According to B3LYP-D3(BJ) saddle energies with OrbMol vibrations in Eyring rates, HF with trifluoroacetic acid, 260 °C, 3000 Pa (remark: the pressure is the additive's, beside 1,000 Pa of HF) has a helper's share of the nitride's rate of 0.89 and a log10 of the selectivity for nitride of 3.63.